Computed values

PBEsol on r2SCAN geometries run on TaN (P-62m), Ir migration by the vacancy mechanism, on Ta's site, paired with a vacancy of Ta (remark: not checked against measurements; activation energies built on it missed their lab check) finished: migration barrier E_m (∥ [001]) = 3.63 eV, upper-bound activation energy for migration in three dimensions = 4.89 eV, peak energy of the highest impurity–vacancy exchange step, measured from the most strongly bound impurity–vacancy pair = 1.16 eV
r2SCAN ΔSCF run on cubic Sc2O3 (Ia-3), Zr on Sc's site next to a vacancy of Sc, charge -2, on the Sc site with 6 O at 2.12 Å and the Sc site with 6 O at 2.08 to 2.16 Å, atom: Zr with 6 O at 1.98 to 2.21 Å, part of the defect (remark: such values missed their lab check, which had only other elements) finished: ΔE_B(Zr 3d) relative to Zr_Sc (q = +1) = -0.96 eV, initial-state Zr 3d binding-energy shift with respect to the Zr_Sc defect with charge +1 = -0.95 eV, final-state relaxation contribution to the Zr 3d BE shift (reference: Zr on the Sc sublattice at charge +1) = -0.01 eV
DFT-r2SCAN run on amorphous oxide with a metal composition of In:Ga:Zn = 1:4:1, Ga atom (bonded to 5 O; 3.50 Å from the defect) at interstitial H (charge +1; as a hydroxyl; nearest metals Ga at 2.4 Å, Zn at 2.5 Å, Ga at 3.1 Å, Ga at 3.2 Å and Ga at 3.3 Å) (remark: such values missed their lab check; a learned potential made the glass; includes a lasting rearrangement of the glass; the sign means little, as η is near 1) finished: ⁷¹Ga quadrupolar coupling constant C_Q = -6.7 MHz, quadrupole asymmetry parameter η = 0.94
DD-r2SCAN run on diamond cubic Si, Au–S defect pair (Au_Si–S_Si), total spin moment of 2 μB in the +1 charge state and 1 μB in the 0 charge state (remark: the spin is unsure) finished: ΔQ in the one-dimensional configuration coordinate diagram (+1/0) = 2.39 amu^½ Å, ΔR_max between charge states +1 and 0 = 0.13 angstrom
DFT-r2SCAN run on amorphous oxide with a metal composition of In:Ga:Zn = 2:1:3, O atom (bonded to 1 In, 1 Ga and 2 Zn at 1.89 to 2.31 Å), defect-free, melt-quenched sample 7 (remark: such values missed their lab check; a learned potential made the glass) finished: oxygen-17 quadrupolar coupling C_Q = -2.02 MHz, quadrupole asymmetry parameter η = 0.64
HSE06 on r2SCAN geometries run on amorphous oxide with a metal composition of In:Ga:Zn = 1:3:6, Zn atom (bonded to 4 O; 3.50 Å from the defect) at an O vacancy (charge 0; the missing O was bonded to 1 In, 1 Ga and 2 Zn; nearest metals Zn at 1.6 Å, Zn at 1.7 Å, In at 2.2 Å, Ga at 2.4 Å and Zn at 2.8 Å) (remark: such values missed their lab check; a learned potential made the glass) finished: ⁶⁷Zn C_Q = 13.0 MHz
DFT-r2SCAN run on amorphous In-Zn mixed oxide with a molar In-to-Zn ratio of 1:5, O atom (bonded to 2 In and 2 Zn; 3.26 Å from the defect) at an O vacancy holding one H (charge -1; as H on metal; the missing O was bonded to 1 In and 3 Zn; nearest metals Zn at 1.7 Å, Zn at 1.9 Å, In at 2.1 Å, Zn at 2.6 Å and Zn at 2.9 Å) (remark: not checked against measurements; a learned potential made the glass; it may ionize in a larger cell; metals trap two of the electrons, and in HSE06 such forms are almost never as stable as charge +1; without the cell's charged background, about 0.2 eV higher per unit of positive charge; with the core hole its sign may differ) finished: initial-state O 1s binding energy relative to the average for oxygen in the defect-free film = -0.18 eV, initial-state ΔBE(O 1s) vs. the same atom without the defect = 0.03 eV
r2SCAN on r2SCAN+rVV10 geometries run on Ir(111)-(2×2)-O (θ = 1/4, fcc sites), intact adsorbed TiBr4, adsorbed at an areal density of 0.98/nm² (remark: at best metastable, as a reacted form is lower; a bond of the surface opens) finished: adsorbate-modified work function = 5.74 eV
r2SCAN on r2SCAN+rVV10 geometries run on amorphous InGaZnO4 with 6.9 OH per nm², surface O atom (bonded to Ga and In, and to Hf of the adsorbate; 0.4 Å below the adsorbate-free surface's top heavy atom) beside reacted Hf(NEtMe)4 (turned into C12H33HfN4 (with H from the slab, on Ga and O)), coverage 0.43 per nm² (remark: one small patch, and a learned potential made the glass; the surface is metastable, as it has a lower form; other products may be lower) finished: Bader charge on O in the ground state = -1.29 e, O Bader charge (core-hole state, incl. hole charge) = -0.79 e
r2SCAN on HSE06 geometries run on 4H-SiC, substitutional Mg on the Si site adjacent to substitutional vanadium on the Si site, 4H polytype, charge -2, spin 1/2, on the quasi-cubic site of Si and the quasi-cubic site of Si, about C1 symmetry, nucleus: Si with 4 C at 1.81 to 1.91 Å, 3.1 Å from the atom with the most spin (remark: the isotropic part lacks core polarization) finished: isotropic part of the ²⁹Si hyperfine tensor = -32.0 MHz, anisotropic ²⁹Si hyperfine constant b (A∥ = a + 2b) = -1.43 MHz
binary-encounter-Bethe (BEB) theory on G0W0 levels//ωB97X-D3(BJ) run on gaseous GaEt2Cl, name: chlorodiethylgallium (remark: not checked against measurements) finished: Maxwell-averaged electron ionisation rate coefficient ⟨σv⟩ at T_e = 2 eV = 4.1e-16 m³/s, Maxwell-averaged electron ionisation rate coefficient ⟨σv⟩ at T_e = 3 eV = 3.6e-15 m³/s, Maxwell-averaged electron ionisation rate coefficient ⟨σv⟩ at T_e = 5 eV = 2.5e-14 m³/s, Maxwell-averaged electron ionisation rate coefficient ⟨σv⟩ at T_e = 10 eV = 1.3e-13 m³/s
DFT-r2SCAN run on Cr at the Σ7 (321)[-111] symmetric tilt grain boundary in bcc Mo, one solute atom per 0.93 nm² (remark: not checked against measurements) finished: solute segregation energy at the fracture surface, lowest-energy site of both surfaces, relative to a substitutional site in bulk Mo (negative means attraction to the surface) = -0.58 eV
r2SCAN+rVV10 run on a-MgAl2O4, one N2 molecule, at rest in the deepest energy well of a single cell, centered 2.28 Å from the closest atom of the undisturbed matrix, with a closest contact of 2.10 Å between N and Mg (remark: a learned potential made the glass; bonds of the glass change) finished: sum of the net Bader charges of the molecule's atoms = -0.11 e, bond distance within the molecule = 1.111 angstrom, Δr_max of the host atoms = 0.43 angstrom, glass deformation energy E_def = 0.37 eV
r2SCAN+rVV10 run on bare monoclinic ZrO2(-111), Si atom (bonded to 3 Cl and Si, and to O of the surface) of intact adsorbed Si2Cl6, coverage 0.75 per nm² (remark: at best metastable, as a reacted form is lower) finished: minimum Si–Cl bond length = 2.16 angstrom, d_max(Si–Cl) = 2.21 angstrom, Si–Si bond length = 2.36 angstrom, adsorbate–surface Si–O bond length = 1.68 angstrom, Δz above the uppermost heavy atom of the adsorbate-free surface = 1.7 angstrom
HSE06 band edges on the r2SCAN+rVV10 line-up run on metal–ferroelectric–metal stack (P4mm KNbO3 (001) film, TiN (001) electrodes, short-circuited), 17 cation planes thick, ending in KO, rock-salt TiN strained to fit the film, started as one domain, polarity named as it started (remark: this method missed its lab check; the electrode is strained by up to 6.0%; the film split into two opposed domains, so its polarization and field are only means; carriers spilled into the film in r2SCAN+rVV10, so barriers and fields reflect a pinned band edge, not the interface; rough, as the potential in the film isn't linear) finished: electron barrier Φ_e at the interface with negative bound polarization charge = -0.26 eV, conduction-band offset from the electrode Fermi level (P toward the interface) = -0.24 eV, Schottky barrier for holes Φ_Bp (P away from the contact) = 3.14 eV, depth of the valence-band maximum below the electrode Fermi level (P toward the interface) = 3.12 eV
B3LYP-D4/C-PCM run on second transition state in the aqueous oxidation of the Si-Si bond of SiF3-Si(OH)3 (a cluster model of silicon) by peracetic acid, 3 further explicit waters, etchant at 1 mol/L, multistep oxidation; at this point: Si-O forms, Si-Si breaks, O-O breaks and H transfer finished: Si-Si bond distance (bond to the leaving group) = 2.453 angstrom, modulus of the imaginary frequency ω_i = 434 cm-1